First-principles data

We ran r2SCAN on a thin film exposing the (110) face of PdAuIn$_2$ (about 12 Å thick) (remark: doubtful) and found that its density of states within about 0.2 eV of the Fermi level is 0.288 states/eV per atom.